Simulation summary

* triclinic BiTeSe4 in P-1, 2D sheet, 2L: rVV10 (remark: doubtful: the cells may differ in a second way, such as a distortion that only some of them made, so their differences needn't come from the stated change) density of states within about 0.2 eV of the Fermi energy 0.529 states/eV per atom
* CaScSe2 in P4/mmm: OFR2 density of states within about 0.2 eV of the Fermi energy 0.439 states/eV per atom, Fermi-surface average of vF 5.358 10⁵ m/s
* Pt2ZnGe2 in P-3m1, (10-10) surface, 11.2 Å film: PBEsol (remark: doubtful) density of states within about 0.2 eV of the Fermi energy 0.378 states/eV per atom
* cubic Rh2CoAl in Fm-3m, (110)-oriented surface, slab thickness = 6.3 Å: rMS-RPBEl density of states within about 0.2 eV of the Fermi energy 0.613 states/eV per atom, spin polarization around the Fermi energy -37.39 %, largest local spin magnetic moment μ_spin 2.366 μB
* tetragonal Sc3RuPd2 in P4/mmm: PBEsol density of states within about 0.2 eV of the Fermi energy 0.518 states/eV per atom
* monoclinic PdAu3In2 in C2/m, (100)-oriented surface, slab thickness = 12.0 Å: HSE12s density of states within about 0.2 eV of the Fermi energy 0.248 states/eV per atom
* Ta6Zn7 in R-3m, (10-11) surface, 12.8 Å film: r²SCAN density of states within about 0.2 eV of the Fermi energy 0.659 states/eV per atom
* hexagonal Nb4GeC2Sb in P-6m2, (11-20)-oriented surface, slab thickness = 8.2 Å: vdW-DF2 density of states within about 0.2 eV of the Fermi energy 0.710 states/eV per atom
* rhombohedral Cu7In6 in R-3m, (10-11)-oriented surface, slab thickness = 4.4 Å: r²SCAN density of states within about 0.2 eV of the Fermi energy 0.467 states/eV per atom
* Hf2NiZnN in P4/nmm, (101) surface, 13.0 Å film: HSE06 density of states within about 0.2 eV of the Fermi energy 0.415 states/eV per atom
* Mg6RhAg in I4/mmm, (100) surface, 11.4 Å film: r²SCAN density of states within about 0.2 eV of the Fermi energy 0.412 states/eV per atom
* rhombohedral YNi2Ga in R-3m, (11-20)-oriented surface, slab thickness = 12.3 Å: r²SCAN density of states within about 0.2 eV of the Fermi energy 0.683 states/eV per atom
* tetragonal Mg4In2N in I41/amd, (110)-oriented surface, slab thickness = 4.6 Å: LDA density of states within about 0.2 eV of the Fermi energy 0.355 states/eV per atom
* hexagonal BaCaNi4Ge2 in P-6m2, (11-20)-oriented surface, slab thickness = 6.1 Å: r2SCAN+rVV10 (remark: doubtful) density of states within about 0.2 eV of the Fermi energy 0.639 states/eV per atom
* tetragonal Au3AgCu2 in P4/mmm, (101)-oriented surface, slab thickness = 10.9 Å: PBEsol density of states within about 0.2 eV of the Fermi energy 0.309 states/eV per atom
* tetragonal Sc2GaSn3 in I41/amd, (001)-oriented surface, slab thickness = 15.1 Å: HISS density of states within about 0.2 eV of the Fermi energy 0.397 states/eV per atom
* hexagonal Sc3Pd2In3 in P-62m, (10-10)-oriented surface, slab thickness = 6.4 Å: r2SCAN+rVV10+SOC density of states within about 0.2 eV of the Fermi energy 0.822 states/eV per atom
* hexagonal Hf2CBi in P63/mmc, (11-20)-oriented surface, slab thickness = 6.8 Å: PBEsol (remark: doubtful) density of states within about 0.2 eV of the Fermi energy 0.565 states/eV per atom
* HfIn2, slab cut parallel to the (001) plane, about 13 Å thick, with gallium in place of the outermost indium: r²SCAN density of states within about 0.2 eV of the Fermi energy 0.382 states/eV per atom
* tetragonal Mg3AgCu2 in P4/mmm, (110)-oriented surface, slab thickness = 8.8 Å: LDA (remark: doubtful) density of states within about 0.2 eV of the Fermi energy 0.376 states/eV per atom
* HT-TiPtGe, (010)-oriented surface, slab thickness = 7.7 Å: r²SCAN density of states within about 0.2 eV of the Fermi energy 0.722 states/eV per atom
* rhombohedral Ag2MoBr6 in R-3, 2D sheet, 1 layer thick: optB86b-vdW+SOC density of states within about 0.2 eV of the Fermi energy 0.634 states/eV per atom, largest local spin magnetic moment μ_spin 1.811 μB, largest absolute orbital contribution to an atom's magnetic moment 0.080 μB
* Ti5Pd in P4/mmm, (110) surface, 8.2 Å film: HSE06 density of states within about 0.2 eV of the Fermi energy 0.604 states/eV per atom
* cubic Cs2NaTiCl6 in Fm-3m, (110)-oriented surface, slab thickness = 10.9 Å: PBEsol density of states within about 0.2 eV of the Fermi energy 0.621 states/eV per atom, spin polarization around the Fermi energy 100 %, largest local spin magnetic moment μ_spin 1.008 μB